Calculated properties

With DFT (r2SCAN), we obtain for TaTi2Gd5O14 (space group P1, triclinic) (remark: the magnetic order is undecided) a magnetization M of 0.00 μB/atom.